Calculated properties

crystal, functional, band offset VBM(film) − VBM(substrate) [eV], band offset CBM(film) − CBM(substrate) [eV]
I-42m Ag2ZnSnS4(001) on I4/mmm Sr4P2O(001), r²SCAN+rVV10 with HSE06 band edges, -0.980, -1.56